Computed values

ωB97X-D3(BJ) predicts that the reactant complex of the gas-phase abstraction Ru(CH2CHCHCH2)(PhEt) + Cl → Ru(cyclo[C(CH2CH2)CHCHCHCHCH])(CH2CHCHCH2) + HCl (doublet; PhEt: ethylbenzene) has an entropy relative to the separated reactants at 298 K and 1 bar of -95.6 J/(mol K), a bond length d_Ru–Cl of the additional bond between the two reacting species of 2.32 Å, an order of the additional ruthenium-chlorine bond between the two reacting species from Mayer analysis of 0.78, a Σq_Hirshfeld (atoms of reactant 1) of 0.37 e and a Nα − Nβ on the first reactant fragment of 0.94.

PBEsol with a finer k-mesh on r2SCAN+rVV10 geometries predicts that a zero-bias MIM junction of FE Hf0.5Zr0.5O2(001) (Pca2_1) with Mo(110) on both sides (8 cation planes thick, ordered alloy, bcc Mo strained to fit the film, abrupt single-domain model, polarization counted from cubic fluorite, with Y in place of all the outermost cations and 1/2 O removed for each outermost cation at its top interface, polarized toward the top interface) (remark: the same calculation in HSE06 missed its lab check) has a φBn at the interface where P points from the electrode into the film of 1.27 eV, an electron Schottky barrier height with polarization pointing toward the interface of 0.71 eV, a φBp at the interface where P points from the electrode into the film of 2.74 eV and a hole SBH at the interface on the head side of the polarization vector of 3.30 eV.

r2SCAN+rVV10 gives polar Pca2₁ Hf0.5Zr0.5O2 with cation-site fractions of 6.25% Ca and 12.5% Nb (stress-free, one quasi-random Hf13Zr13Nb4Ca2O64 cell, uniform polarization reversal with oxygen crossing the cation planes, through Pbcm) a mean anion–cation relative displacement of 0.696 Å and a path-averaged effective charge of an anion of -2.03 e.

PBEsol gives Ag in fcc Rh at the Σ = 11 symmetric tilt boundary, GB plane (113), rotation axis [1-10] (one solute atom per 0.84 nm²) (remark: only its sign in r2SCAN was checked against measurements) a Δ(2γ_int) per solute atom in the Rice-Wang model, solute in the as-cleaved position (negative = embrittling) of -1.06 eV.

rev-vdW-DF2 predicts that BCl3 adsorbed on Mo(321) (remark: some starts fell apart, so it may be short-lived) has a shortest Cl–Mo bond length between adsorbate and surface of 2.53 Å, a shortest B–Mo bond length between adsorbate and surface of 2.33 Å and a maximum Cl-B bond length within the adsorbate of 1.93 Å.

harmonic transition-state theory on rev-vdW-DF2 predicts that the reaction SiH2I2* → SiH2I* + I* on Si-terminated hexagonal MoSi2(10-11) (remark: this method missed its lab check on barriers; the surface itself rearranges) has a log10(kf/s⁻¹) at 200 °C of 8.9, a log10(kf/s⁻¹) at 300 °C of 9.6, a log10(kf/s⁻¹) at 400 °C of 10.0, a base-10 logarithm of the per-site reverse rate constant in s⁻¹ at 300 °C and unit coverages of -2.1 and a log10 of the reaction probability per incident gas molecule at 300 °C of -2.0.

r²SCAN gives iridium [Fm-3m] (in tension along [211], other stresses relaxed) a transverse strain along [01-1] at 1% tensile strain of -0.3 %, a transverse strain along [01-1] at 2.5% tensile strain of -0.6 % and a transverse strain along [01-1] at 5% tensile strain of -1.0 %.

r²SCAN predicts that beryllium-doped ZrO2 in the polar Pca2_1 phase, Be on 3.12% of cation sites with compensating V_O on 1.56% of O sites ((001) film at +2% biaxial strain, one quasi-random Zr31BeO63 cell, single domain, axis 1 the long one and 3 along the polarization as counted from fluorite) (remark: not checked against measurements) has a C44 of 72 GPa, a C55 of 37 GPa and a C66 of 77 GPa.

r2SCAN+rVV10//rev-vdW-DF2 predicts that CH2NH* → CHNH* + H* on Al/Sc-terminated Al3Sc(111) (remark: not checked against measurements) has a reaction energy with each species adsorbed separately of 0.15 eV.

LAK on r2SCAN geometries gives a Ga atom (bonded to 4 O; 2.25 Å from the defect) at interstitial H (charge -1; as H on metal; nearest metals Ga at 1.7 Å, Ga at 1.8 Å, Ga at 2.3 Å, Ga at 2.8 Å and In at 3.3 Å) in amorphous In-Ga-O with In:Ga = 1:5 (remark: such values missed their lab check; a learned potential made the glass; usually not the lowest form at this charge; the sign means little, as η is near 1) a ⁷¹Ga quadrupolar coupling constant C_Q of 15.8 MHz.

DD-PBE0 predicts that a substitutional chlorine impurity (Cl_O) in low-density (5.53 g cm⁻³) amorphous InGaZnO4 (mean over sites, Fermi level at the conduction band minimum, against ½Cl2 and ½O2) (remark: a learned potential made the glass; not checked against measurements; some of its traps are shallow in r2SCAN, and may ionise in a larger cell) has a ΔEf (charge -1) of 1.90 eV.

LAK on r2SCAN geometries gives an O atom (of a hydroxyl; neighbours Ga at 1.87 Å (which has 4 O), In at 2.15 Å (4 O); H at 1.007 Å; 1.01 Å from the defect) at an O vacancy holding two H (charge +2; as one H on metal and a hydroxyl; the missing O was bonded to 1 In, 1 Ga and 2 Zn; nearest metals In at 1.8 Å, Zn at 2.0 Å, Zn at 2.2 Å, Ga at 2.4 Å and Zn at 3.6 Å) in amorphous mixed oxide of indium, gallium and zinc in the atomic proportions 2:1:1 (remark: such values missed their lab check; a learned potential made the glass) an oxygen-17 quadrupolar coupling C_Q of 6.15 MHz and an asymmetry ηQ of the quadrupole coupling tensor of 0.47.